DFT results

formula	space group	case	experiment	theory	remark	result
Al3Ga2In3N8	P3m1	+2.4% uniaxial deformation along [11-20]	-	SevenNet-0 (machine-learned potential)	-	V/N 13.0 Å³ per atom
Cd2SeTe	R3m	-	-	r2SCAN+D3(BJ)	-	theoretical band-gap energy 0.68 eV
TiZrAs2Br2	-	isolated sheet	-	DFT (r2SCAN)	doubtful	DOS within ~0.2 eV of EF 0.320 states/eV per atom
In2Al2PBi3	Pmm2	-	-	hybrid DFT (HSE06)	-	theoretical band-gap energy 0.00 eV
Ga2TeSe	-	sheet, +3% uniaxial strain along a shortest lattice vector	-	hybrid DFT (HSE06)	-	theoretical band-gap energy 1.83 eV
SnBaF6	R-3	-0.75% (0001) biaxial strain	-	DFT (r2SCAN)	-	strain perpendicular to the (0001) plane 0.212 %
B20 NiSi	-	+1% uniaxial deformation along [001]	-	PET-OMat-S (machine-learned potential)	-	E(ε) − E(0) 0.341 meV atom⁻¹; longitudinal stress in uniaxial tension (+) or compression (−) 0.846 GPa
SiO2	Ima2	+1.5% (001) biaxial strain	-	non-SCC DFTB (tight binding)	-	E(ε) − E(0) 3.270 meV atom⁻¹; direction-averaged in-plane stress σip (positive for tension) 2.074 GPa
MoHfN2	C2/m	-	-	DFT (PBEsol)	-	theoretical band-gap energy 0.00 eV
AlLaO3	I4/mcm	-	-	DFT (PBE)	-	mh* (harmonic average over directions) 1.415 m0
ZnAu5	R32	-	-	DFT (PBE)	-	ΔEf -0.09 eV/atom
NbYO4	P4/nbm	-	NbYO4 (C2/c): density 5.52 g/cm³	DFT (PBEsol)	-	D_calc 5.711 g/cm3; ⟨dNN⟩ 1.960 Å; lattice parameter a 5.315 Å; unit-cell parameter c 5.060 Å; shortest Nb nearest-neighbor distance 1.885 Å